DFT results

With LDA, we obtain for CaCdSn (P6$_3$mc) a calculated E$_{gap}$ of 0.00 eV.
With HISS, we obtain for La$_2$NiZnSi$_2$ (Pmm2) a calculated E$_{gap}$ of 0.00 eV.
Calculations on CuAuCdSiTe$_4$ (I$\bar{4}$) with SCAN+rVV10 yield a calculated E$_{gap}$ of 0.23 eV.
With GGA-PBEsol, we obtain for Au$_2$AgIn (I$\bar{4}$m2) a calculated E$_{gap}$ of 0.00 eV.
With rMS-RPBEl, we obtain for BaGeAs2O8 (C2/m) (-3% biaxial strain in the (001) plane) a calculated E$_{gap}$ of 3.37 eV.
Calculations on Al$_3$AsSb$_2$ (I$\bar{4}$m2) (-1.5% strain applied along the [001] axis) with RS-DDH yield a calculated E$_{gap}$ of 1.44 eV.
Calculations on BaCaCu (I4mm) with HISS+SOC yield a calculated E$_{gap}$ of 0.00 eV.
Calculations on NaLi2AsBr6 (R-3) with LDA yield a calculated E$_{gap}$ of 3.07 eV.